crystal & symmetry & method & result \\
\hline
CsNiAsO₄ & R-3, #148 & r2SCAN+U & avg. spin mag. moment per Ni (own + induced) 2 Bohr magnetons \\
Gd₇Pt₃ & P6₃mc, #186 & r2SCAN meta-GGA & Gd-site μ_spin magnitude (incl. SOC) 7.24 Bohr magnetons; total spin magnetic moment with spin-orbit coupling 54.68 μB per formula unit \\
Tl₂TiBr₅Cl & I4mm, #107 & r2SCAN+rVV10 & Tl-site V_zz 2.32 ×10²¹ V/m²; Tl-site field-gradient asymmetry parameter 0.18; Ti-site V_zz -1.79 ×10²¹ V/m²; Ti-site field-gradient asymmetry parameter 0.00; absolute value of the nuclear quadrupole coupling constant of titanium 10.7 MHz; highest Ti NQR frequency 2.29 MHz \\
Ti₂MnNiPt₂Al₂ & P-4m2, #115 & r2SCAN meta-GGA & volume-normalized absorption cross section of a small nanosphere in water (400–700 nm) 8.3 μm²/μm³; volume-normalized absorption cross section of a small nanosphere in water (700–1350 nm) 4.0 μm²/μm³ \\
Rb₂BaHg₂S₄ & C2/m, #12 & r2SCAN+rVV10 & formation energy from the elements -1.1 eV atom⁻¹ \\
MgNiGa₆ & R-3m, #166 & r2SCAN meta-GGA & 450 nm reflectance 71 %; 550 nm reflectance 73 %; 633 nm reflectance 65 %; 650 nm reflectance 66 % \\
Li2Tl2PuS4 & C2/m & r2SCAN meta-GGA & m*_DOS (electrons) 5.5 mₑ; CB effective density of states at 300 K 3.3e+20 per cm³; energy separation to the next conduction band of the same spin 0.03 eV; ΔE from CBM to opposite-spin CBM 1.18 eV; effective mass of holes 1.1 mₑ; m*_DOS,h 0.85 mₑ \\
Co₄ZnGa₁₁ & P2/m, #10 & r2SCAN meta-GGA & 46 component of the elastic stiffness tensor in Voigt notation 0.6 GPa \\